AgTaNb2W4 [C2/m] | DFT (r2SCAN) | Ag-site bond length averaged over the 8 nearest neighbours: 2.811 Å
AgCu3Al4 [Cmmm] | DFT (r2SCAN) (remark: doubtful: the result may have an error that comes from the set-up or the analysis) | Ag-site bond length averaged over the 8 nearest neighbours: 2.799 Å